DFT results

HfNiIrSn [F-43m] by r2SCAN -> 5d orbital population per Hf atom (occupied states) 3.1, hafnium 5d band centre (filled states only, Fermi level at zero) -3.43 eV, 3d orbital population per Ni atom (occupied states) 9.0, nickel 3d band centre (filled states only, Fermi level at zero) -1.85 eV, 5d orbital population per Ir atom (occupied states) 8.1, iridium 5d band centre (filled states only, Fermi level at zero) -3.39 eV
rhombohedral sodium niobate [R3c, No. 161] by r2SCAN -> 4d orbital population per Nb atom (occupied states) 2.5, barycentre of the filled part of the Nb 4d band referenced to the valence band edge Ev -3.42 eV, 2p orbital population per O atom (occupied states) 4.9, barycentre of the filled part of the O 2p band referenced to the valence band edge Ev -2.00 eV
Tl5LaCl8 [I-4, No. 82] by r2SCAN+rVV10 -> 3p orbital population per Cl atom (occupied states) 5.4, barycentre of the filled part of the Cl 3p band referenced to the valence band edge Ev -1.85 eV
EuPd2Si2 [I4/mmm] by r2SCAN -> 5d orbital population per Eu atom (occupied states) 1.8, europium 5d band centre (filled states only, Fermi level at zero) -3.26 eV, 4f orbital population per Eu atom (occupied states) 6.7, europium 4f band centre (filled states only, Fermi level at zero) -0.37 eV, 4d orbital population per Pd atom (occupied states) 9.2, palladium 4d band centre (filled states only, Fermi level at zero) -3.80 eV